{"formula": "bare Ru(0001) slab", "case": "surface Ru atom (bonded to 9 Ru, and to I of the adsorbate; level with the adsorbate-free surface's top heavy atom) beside intact adsorbed HI, coverage 0.99 per nm²", "xc": "r²SCAN on r²SCAN+rVV10 geometries", "remark": "at best metastable, as a reacted form is lower", "ground-state q_Bader(Ru) [e]": -0.06, "net Bader charge of the core-ionized ruthenium atom, core-hole charge included [e]": -0.33}